1. Al$_3$InAsSb$_3$ (11$\bar{2}$0) (space group R3m), 17.3-Å-thick slab: DFT-PBEsol ionization energy 4.71 eV
2. FeNbO$_4$ (space group F222), Zn$_\text{Fe}$, 1-in-8 replacement: DFT-r2SCAN calculated widest gap near the Fermi level 0.931 eV, calculated gap between filled and empty levels 0.000 eV; vs lab value: undoped FeNbO4 (phase not stated): optical gap = 2.05 eV (indirect, photoelectrolysis quantum efficiency)
3. Co$_5$ZnO$_8$ (space group F$\bar{4}$3m): RPBE (remark: doubtful: it includes the strain energy of another functional's geometry) formation energy -0.90 eV/atom
4. Hg$_2$Zn$_3$S$_4$Se (11$\bar{2}$0) (space group R3m), 5.9-Å-thick slab: DFT-r2SCAN electron affinity 4.09 eV
5. PbCdTe2 (space group R-3m): DFT-PBEsol volume 30.1 Å³/atom
6. B2 RuAl (space group Pm-3m), neutral H interstitial, 32-atom cell, Al-rich: DFT-PBEsol formation energy 0.22 eV
7. Cs$_2$CuNbSe$_4$ (space group Fddd), Zn$_\text{Cu}$, 16.7% Zn substitution: DFT-PBEsol lattice constant a 5.808 Å, lattice constant b 14.33 Å, lattice constant c 25.18 Å, mean distance from the doped site to its 4 nearest neighbours 2.438 Å, change in volume per atom 0.720 %
8. Ga$_3$Al$_2$As$_5$ (space group Cm): PET-OMAD-S (machine-learned potential) formation energy -0.36 eV/atom
9. IrPtNi$_2$Si$_4$ (space group Pm): DFT-r2SCAN density of states within about 0.4 eV of the Fermi level 0.241 states/eV per atom
10. Ge3Si7 (space group R3m), neutral Ge-on-Si antisite (site 2 of 7), 40-atom cell, Si-rich: PET-MAD-S 1.6 (machine-learned potential) formation energy -0.03 eV
11. AgFeO2 (space group R-3m), Mn substituting for Fe, 25% Mn: DFT-PBEsol lattice constant a 2.821 Å, lattice constant c 18.93 Å, mean distance from the doped site to its 6 nearest neighbours 1.917 Å, change in volume per atom 0.578 %
12. Ba$_2$CaNBi (space group P4/mmm): DFT-PBEsol bulk modulus 44 GPa
13. Mg$_2$ZnO$_3$, (10$\bar{1}$0)-oriented slab, slab thickness ca. 10 Å, Miller indices {211} in the underlying cubic lattice, Ca substitution at the outermost Mg positions: DFT-PBEsol ionization energy 2.87 eV
14. TiTaCoAl$_3$ (space group Amm2): DFT-PBEsol formation energy -0.35 eV/atom
15. Al4HfZrC5 (space group R3m): DFT-PBE density of states within about 0.4 eV of the Fermi level 0.157 states/eV per atom
16. hcp Cu (0001) (space group P6$_3$/mmc), 4.1-Å-thick slab: DFT-r2SCAN surface energy 1.49 J/m2; vs lab value: Cu (Fm-3m): mean surface energy = 1.65 J/m² (solid-vapor)
17. Tl$_4$HF$_3$, two-dimensional (2D) nanosheet: DFT-PBE formation energy -1.22 eV/atom
18. MnCo (space group P-6m2), (11-20) surface, 7.3 Å film: DFT-PBE (remark: doubtful) work function 4.43 eV
19. B2 AuMg (1 1 0), 4.6-Å-thick slab: LDA (VWN) (remark: doubtful: it includes the strain energy of another functional's geometry) surface energy 1.05 J/m2
20. PtSi, (100) film, about 11 Å thick: DFT-PBEsol density of states within about 0.2 eV of the Fermi level 0.276 states/eV per atom
21. In$_2$TeSe (space group C2/m): rev-vdW-DF2 calculated smallest direct gap 0.587 eV
22. La$_2$Pt$_4$Ga$_3$Al$_3$ (space group P6/mmm): revTPSS density of states within about 0.4 eV of the Fermi level 0.408 states/eV per atom
23. BiTeI (space group P3m1): PBE+D3(BJ) volume 37.1 Å³/atom
24. CdZnS$_2$ (11$\bar{2}$0) (space group P3m1), 5.9-Å-thick slab: HSE06@PBE ionization energy 6.84 eV